{"compound": "Pt2Au", "space_group": "I4/mmm", "method": "r2SCAN meta-GGA", "cell volume per atom [Å³/atom]": 16.0}
{"compound": "ordered Ga0.7Al0.3", "space_group": "No. 2", "method": "r2SCAN meta-GGA", "shear modulus G [GPa]": 18.5, "E [GPa]": 50.6, "Poisson's ratio": 0.37, "mass density [g/cm3]": 5.33, "bulk modulus [GPa]": 63.0, "universal anisotropic index": 1.0}
{"compound": "HfCoRhAl", "space_group": "F-43m", "method": "r²SCAN + spin-orbit coupling", "anisotropy constant K [MJ/m³]": -1.32, "magnetic anisotropy ΔE [meV per magnetic atom]": -0.48}
{"compound": "Co3Ni2Pt3", "space_group": "Immm", "method": "r2SCAN meta-GGA", "elastic constant C11 [GPa]": 304, "elastic constant C12 [GPa]": 169, "elastic constant C13 [GPa]": 173, "elastic constant C22 [GPa]": 281, "elastic constant C23 [GPa]": 187, "elastic constant C33 [GPa]": 296}
{"compound": "Sr-Mg-Ir-Ga compound Sr2MgIrGa2", "space_group": "No. 72", "method": "r2SCAN meta-GGA", "5d-projected electron count per Ir site in the occupied bands": 8.2, "DOS-weighted average of E − EF over occupied Ir 5d states [eV]": -2.52, "4s-projected electron count per Ga site in the occupied bands": 1.5, "DOS-weighted average of E − EF over occupied Ga 4s states [eV]": -6.40, "4p-projected electron count per Ga site in the occupied bands": 3.0, "DOS-weighted average of E − EF over occupied Ga 4p states [eV]": -2.07}
{"compound": "ordered Na0.5Li0.5ZnH3", "space_group": "No. 15", "method": "r2SCAN meta-GGA", "Vzz(Na) [×10²¹ V/m²]": 0.47, "EFG asymmetry parameter η at the Na site": 0.45, "absolute value of the nuclear quadrupole coupling constant of sodium [MHz]": 1.19, "highest NQR transition frequency for Na [MHz]": 0.613, "Vzz(Li) [×10²¹ V/m²]": -0.175, "EFG asymmetry parameter η at the Li site": 0.24}
{"compound": "Ca3H5Br", "space_group": "No. 63", "method": "r2SCAN meta-GGA", "Eg (r2SCAN, no SOC) [eV]": 2.65}
{"compound": "Ca-Mg-In compound Ca4MgIn3", "space_group": "No. 166", "method": "r2SCAN meta-GGA", "resistivity–mean free path product along the worst axis [×10⁻¹⁶ Ω m²]": 18.9}